Calculated properties

compound & symmetry & system & method & remark & result \\
\hline
orthorhombic AgS₂ & Fmmm & 2D form, 2 layers & r2SCAN+rVV10 & - & IP 5.52 eV \\
Ag7Cu & P4/mmm & - & r2SCAN meta-GGA & - & length of lattice vector a 2.894 angstrom; lattice constant c 15.81 angstrom \\
β-N₄Si₃ & P6₃/m & Nb_Si, 4.17% Nb & r2SCAN+rVV10 & - & total magnetic moment per cell 1 Bohr magnetons \\
Ba3Nb2S7 & I4/mmm & Sb substituting for Nb, 1 in 4 & N12 & - & DOS within ~0.4 eV of EF 0.319 states/eV per atom \\
tetragonal CaCuFTe & P4/nmm & - & PET-MAD-S 1.6+D3(BJ) (machine-learned potential) & - & atomic volume 18.5 A^3/atom \\
tetragonal HgTe₂Zn(110) surface & I4̄2d & 6.7 Å film & r2SCAN meta-GGA & - & IP 5.31 eV \\
BaZrO3 & R-3c & (11-20) surface, 5.9 Å film & DFT (PBEsol) & - & specific surface energy 1.03 J m-2 \\
Ru4CoAl5 & P4/mmm & (101) surface, 11.6 Å film & HSE06 hybrid DFT & - & calculated Eg 0.00 eV \\
rhombohedral Hf₃Se₈Ti & R3̄m & 2D form, 1 layer & HSEsol & - & calculated Eg 0.81 eV \\
monoclinic Co₄Ni₂PdPt & Pm & - & r2SCAN meta-GGA & - & DOS within ~0.4 eV of EF 0.839 states/eV per atom; spin polarisation near the Fermi level -67.34 %; highest spin magnetic moment among all atomic sites 1.947 Bohr magnetons \\
Sr2GaAl7 & P-4m2 & neutral Al-on-Ga antisite, 40-atom cell, from the pure elements & PET-OMat-S (machine-learned potential) & - & ΔEf 0.19 eV \\
ZrSb & Cmcm & (010) surface, 10.4 Å film & HISS & doubtful: it includes the strain energy of another functional's geometry & specific surface energy 1.01 J m-2 \\
rhombohedral Bi₆Ca₈Sr(101̄1) surface & R3̄ & 14.8 Å film & DFT (PBEsol) & - & specific surface energy 0.63 J m-2 \\
rhombohedral O₈Pb₂SrV₂ & R3̄m & - & PET-MAD-S 1.6+D3(BJ) (machine-learned potential) & - & elastic constant C11 95.29 GPa; elastic constant C12 89.90 GPa; elastic constant C13 73.80 GPa; elastic constant C33 183.7 GPa; elastic constant C44 1.44 GPa; ω_max(Γ) of the simulation cell 864.9 cm⁻¹ \\
tetragonal Hf₄MoPd₃(110) surface & P4/mmm & 6.9 Å film & DFT (PBEsol) & doubtful & DOS within ~0.2 eV of EF 1.136 states/eV per atom \\
double perovskite Ba₂EuNbO₆ & I4/m & V_O⁰ (6-fold site), 30-atom cell & DFT (PBEsol) & - & DOS within ~0.4 eV of EF 0.810 states/eV per atom; spin polarisation near the Fermi level 99.56 %; total magnetic moment per cell 20 Bohr magnetons; highest spin magnetic moment among all atomic sites 6.314 Bohr magnetons \\
monoclinic AlAs₆Ga₃In₄N₂ & Cm & - & PET-OMat-S (machine-learned potential) & - & ΔHf -0.19 eV/atom \\
trigonal Rb₂S₄ScY(112̄0) surface & P3̄m1 & 5.9 Å film & HISS & - & electron affinity χ 1.79 eV \\
monoclinic FeIn₄N₄Ti₇ & C2/m & close pair & HSE06 hybrid DFT & - & DOS within ~0.4 eV of EF 0.320 states/eV per atom; spin polarisation near the Fermi level -0.43 %; total magnetic moment per cell 6.395 Bohr magnetons; highest spin magnetic moment among all atomic sites 3.235 Bohr magnetons \\
CsMnVCl6 & P312 & - & HSE06 hybrid DFT & - & highest spin magnetic moment among all atomic sites 4.568 Bohr magnetons \\
hexagonal CNNb₂(112̄0) surface & P6̄m2 & 4.5 Å film & HSE06 hybrid DFT & - & DOS within ~0.2 eV of EF 0.475 states/eV per atom \\
orthorhombic Ca₂GePt₂ & Fdd2 & V_Pt⁰, 30-atom cell & HSE06 hybrid DFT & - & DOS within ~0.4 eV of EF 0.303 states/eV per atom \\
cubic Ag₇In & Fm3̄m & Al_In, 1 in 4 & DFT (PBEsol) & - & substitution energy -0.12 eV \\
MoN & P3m1 & V substituting for Mo, 1 in 18 & HSE06 hybrid DFT & doubtful: the cell isn't fully relaxed & DOS within ~0.4 eV of EF 0.439 states/eV per atom \\
rhombohedral Cu₂Ga₄NiSr & R3̄m & - & BEEF-vdW & - & calculated Eg 0.00 eV \\
monoclinic BeMgSe₂ & Cm & Po_Se (next to 1 Be), 1 in 24 & HSE06 hybrid DFT & - & calculated widest DOS gap near the Fermi level EF 3.165 eV; calculated HOMO-LUMO energy gap ΔEHL 3.165 eV \\
monoclinic Mg₃Pb₄Se₇(100) surface & C2/m & 8.3 Å film & r2SCAN meta-GGA & - & specific surface energy 0.35 J m-2 \\
YbPdZn & - & (001) film, about 8 Å thick, with Y for the outermost Yb & HSE06 hybrid DFT & - & DOS within ~0.2 eV of EF 0.431 states/eV per atom \\
Ti3TaIn2 & P-3m1 & - & DFT (PBEsol) & - & DOS within ~0.2 eV of EF 0.736 states/eV per atom; GH 53.59 GPa; Young's modulus E in the Hill approximation 141.4 GPa; elastic constant C11 207.6 GPa; elastic constant C12 119.0 GPa; elastic constant C13 71.26 GPa \\
trigonal O₆SbTeTl(112̄0) surface & P312 & 7.9 Å film & HISS & doubtful: it includes the strain energy of another functional's geometry & specific surface energy 0.88 J m-2 \\
tetragonal Ge₂TaTi₂(100) surface & P4/mbm & 6.8 Å film & HSE06 hybrid DFT & - & DOS within ~0.2 eV of EF 0.529 states/eV per atom \\
tetragonal AlAs₂B(100) surface & P4̄m2 & 12.8 Å film & HSE06 hybrid DFT & - & calculated Eg 0.58 eV \\